Computed values

The (01-12) surface of Dy2PdZn16 (R3m) was studied in DFT-r2SCAN, where its surface energy σ equals 1.28 J m⁻².